Q: What does rev-vdW-DF2//r2SCAN+rVV10 give for the removal of one surface atom as SiF3(g) on initially unpassivated, dimerized silicon (100) in the buckled p(2×2) structure, after adsorbing 13.5 fluorine atoms per nm² (1.18 nm² slab cell) (remark: not checked against measurements; a rebuilt layer, which a real surface needn't reach; an upper bound)?
A: The removal energy (at the easiest site found, with any ligands taken from the surface) is 2.68 eV.

Task: estimate the rev-vdW-DF2//r2SCAN+rVV10 result for the removal of one surface atom as NH3(g) on GaN(10-10), with one OH on each top Ga and one H on each top N, after adsorbing 6.1 HCl per nm² (0.99 nm² cell) (remark: not checked against measurements; a rebuilt layer, which a real surface needn't reach; an upper bound).
Answer: removal energy (at the easiest site found, with any ligands taken from the surface) 1.33 eV